We ran DFT-r2SCAN on K<sub>4</sub>B<sub>9</sub>C<sub>14</sub>N<sub>5</sub> [R3, no. 146] and found that its atomic volume is 13.2 A^3/atom.

We ran r²SCAN+rVV10 on AgGa3V2O10 [R-3m] and found that its atomic volume is 12.0 A^3/atom.